r2SCAN gives CrPdTeO6 [P4_2nm] a states at the Fermi level per eV per atom of its element (Pd 4d) of 0.57, a states at the Fermi level per eV per atom of its element (Cr 3d) of 0.10, a states at the Fermi level per eV per atom of its element (Te 5s) of 0.030, a states at the Fermi level per eV per atom of its element (Te 5p) of 0.017 and a states at the Fermi level per eV per atom of its element (O 2p) of 0.077. r2SCAN gives PtAuZn [P2/m] a states at the Fermi level per eV per atom of its element (Pt 5d) of 0.17, a states at the Fermi level per eV per atom of its element (Au 5d) of 0.076 and a states at the Fermi level per eV per atom of its element (Zn 3d) of 0.007. r2SCAN gives Co4TaHf [F-43m] a states at the Fermi level per eV per atom of its element (Hf 5d) of 0.81, a states at the Fermi level per eV per atom of its element (Ta 5d) of 1.63 and a states at the Fermi level per eV per atom of its element (Co 3d) of 0.51. r2SCAN predicts that La6CoPtIn2 [P-1] has a states at the Fermi level per eV per atom of its element (La 5d) of 0.71, a states at the Fermi level per eV per atom of its element (La 4f) of 0.094, a states at the Fermi level per eV per atom of its element (Co 3d) of 0.21, a states at the Fermi level per eV per atom of its element (Pt 5d) of 0.066, a states at the Fermi level per eV per atom of its element (In 5s) of 0.013 and a states at the Fermi level per eV per atom of its element (In 5p) of 0.73. r2SCAN predicts that AuNi4Mg [F-43m] has a states at the Fermi level per eV per atom of its element (Ni 3d) of 0.83 and a states at the Fermi level per eV per atom of its element (Au 5d) of 0.092. r2SCAN gives Zn2PtSr2 [C2/m] a states at the Fermi level per eV per atom of its element (Sr 4d) of 0.71, a states at the Fermi level per eV per atom of its element (Pt 5d) of 0.17 and a states at the Fermi level per eV per atom of its element (Zn 3d) of 0.007. r2SCAN gives GaTi2N [R3m] a states at the Fermi level per eV per atom of its element (Ti 3d) of 0.72, a states at the Fermi level per eV per atom of its element (Ga 4s) of 0.014, a states at the Fermi level per eV per atom of its element (Ga 4p) of 0.14 and a states at the Fermi level per eV per atom of its element (N 2p) of 0.032. r2SCAN predicts that UCaSbO2 [I4mm] has a states at the Fermi level per eV per atom of its element (Ca 3d) of 0.051, a states at the Fermi level per eV per atom of its element (U 6d) of 0.085, a states at the Fermi level per eV per atom of its element (U 5f) of 0.78, a states at the Fermi level per eV per atom of its element (Sb 5s) of 0.025, a states at the Fermi level per eV per atom of its element (Sb 5p) of 0.45 and a states at the Fermi level per eV per atom of its element (O 2p) of 0.024. r2SCAN gives Pd3MgCa2Ge4 [P-4m2] a states at the Fermi level per eV per atom of its element (Ca 3d) of 0.32, a states at the Fermi level per eV per atom of its element (Pd 4d) of 0.30, a states at the Fermi level per eV per atom of its element (Ge 4s) of 0.067 and a states at the Fermi level per eV per atom of its element (Ge 4p) of 0.59. r2SCAN+rVV10 predicts that Pd2IrTe6 [P-31m] has a states at the Fermi level per eV per atom of its element (Pd 4d) of 0.20, a states at the Fermi level per eV per atom of its element (Ir 5d) of 0.21, a states at the Fermi level per eV per atom of its element (Te 5s) of 0.020 and a states at the Fermi level per eV per atom of its element (Te 5p) of 0.33. r2SCAN predicts that SrPt3P [Cmcm] has a states at the Fermi level per eV per atom of its element (Sr 4d) of 0.32, a states at the Fermi level per eV per atom of its element (Pt 5d) of 0.35 and a states at the Fermi level per eV per atom of its element (P 3p) of 0.42. r2SCAN predicts that Al7La2 [P-3m1] has a states at the Fermi level per eV per atom of its element (La 5d) of 0.52, a states at the Fermi level per eV per atom of its element (La 4f) of 0.096 and a states at the Fermi level per eV per atom of its element (Al 3p) of 0.19. r2SCAN predicts that Zn5Am [P6/mmm] has a states at the Fermi level per eV per atom of its element (Am 6d) of 0.64, a states at the Fermi level per eV per atom of its element (Am 5f) of 0.71 and a states at the Fermi level per eV per atom of its element (Zn 3d) of 0.007. r2SCAN gives SnZn7La2 [P-4m2] a states at the Fermi level per eV per atom of its element (La 5d) of 1.05, a states at the Fermi level per eV per atom of its element (La 4f) of 0.090, a states at the Fermi level per eV per atom of its element (Zn 3d) of 0.009, a states at the Fermi level per eV per atom of its element (Sn 5s) of 0.021 and a states at the Fermi level per eV per atom of its element (Sn 5p) of 0.26. r2SCAN gives Ga4AuIr3Ca2 [P-4m2] a states at the Fermi level per eV per atom of its element (Ca 3d) of 0.24, a states at the Fermi level per eV per atom of its element (Ir 5d) of 0.41, a states at the Fermi level per eV per atom of its element (Au 5d) of 0.068, a states at the Fermi level per eV per atom of its element (Ga 4s) of 0.069 and a states at the Fermi level per eV per atom of its element (Ga 4p) of 0.32. r2SCAN gives Pd4SrNa [F-43m] a states at the Fermi level per eV per atom of its element (Sr 4d) of 0.15 and a states at the Fermi level per eV per atom of its element (Pd 4d) of 0.51. r2SCAN gives IrLaSiP [P4/nmm] a states at the Fermi level per eV per atom of its element (La 5d) of 0.36, a states at the Fermi level per eV per atom of its element (La 4f) of 0.090, a states at the Fermi level per eV per atom of its element (Ir 5d) of 0.26, a states at the Fermi level per eV per atom of its element (Si 3p) of 0.15 and a states at the Fermi level per eV per atom of its element (P 3p) of 0.25. r2SCAN predicts that Au3PdY2 [Pmm2] has a states at the Fermi level per eV per atom of its element (Y 4d) of 0.83, a states at the Fermi level per eV per atom of its element (Pd 4d) of 0.14 and a states at the Fermi level per eV per atom of its element (Au 5d) of 0.055. r2SCAN predicts that YSc2AuN [P4/mmm] has a states at the Fermi level per eV per atom of its element (Y 4d) of 0.71, a states at the Fermi level per eV per atom of its element (Sc 3d) of 0.77, a states at the Fermi level per eV per atom of its element (Au 5d) of 0.10 and a states at the Fermi level per eV per atom of its element (N 2p) of 0.020. r2SCAN gives AuAg2 [Immm] a states at the Fermi level per eV per atom of its element (Ag 4d) of 0.039 and a states at the Fermi level per eV per atom of its element (Au 5d) of 0.062. r2SCAN gives RuFeP [Pnma] a states at the Fermi level per eV per atom of its element (Fe 3d) of 0.68, a states at the Fermi level per eV per atom of its element (Ru 4d) of 0.69 and a states at the Fermi level per eV per atom of its element (P 3p) of 0.087. r2SCAN+rVV10 predicts that PtNbTe5 [Cmcm] has a states at the Fermi level per eV per atom of its element (Pt 5d) of 0.10, a states at the Fermi level per eV per atom of its element (Nb 4d) of 0.19, a states at the Fermi level per eV per atom of its element (Te 5s) of 0.008 and a states at the Fermi level per eV per atom of its element (Te 5p) of 0.22. r2SCAN predicts that In4Pd2Rh [I4/mmm] has a states at the Fermi level per eV per atom of its element (Rh 4d) of 0.99, a states at the Fermi level per eV per atom of its element (Pd 4d) of 0.26, a states at the Fermi level per eV per atom of its element (In 5s) of 0.076 and a states at the Fermi level per eV per atom of its element (In 5p) of 0.39. r2SCAN+rVV10 predicts that Pd2PTe2 [P6_3/mmc] has a states at the Fermi level per eV per atom of its element (P 3p) of 0.48, a states at the Fermi level per eV per atom of its element (Pd 4d) of 0.35, a states at the Fermi level per eV per atom of its element (Te 5s) of 0.034 and a states at the Fermi level per eV per atom of its element (Te 5p) of 0.56.